Within PBEsol, a single H adatom on Al(110) (remark: not checked against measurements) is found to have an adsorption energy from the free atom (negative if bound) of -2.403 eV.

Within rev-vdW-DF2, an isolated Bi adatom on H-terminated Si(100)-(2×1) (one H per dimer atom) (remark: the same calculation in r2SCAN+rVV10 missed its lab check on metal adatoms) is found to have an adsorption energy from the free atom (negative if bound) of -1.956 eV.

Within r2SCAN+rVV10, a single W atom adsorbed on the Ta(110) surface at a biaxial tensile strain of 1.5% (remark: this method missed its lab check on metal adatoms) is found to have an adsorption energy from the free atom (negative if bound) of -6.543 eV.

the Co monomer on a monolayer of Ir strained pseudomorphically to Cu(111) was studied in PBEsol (remark: the same calculation in r2SCAN+rVV10 missed its lab check on metal adatoms; probably depends on the cell's size; the added element's arrangement is assumed), where its adsorption energy from the free atom (negative if bound) equals -4.603 eV.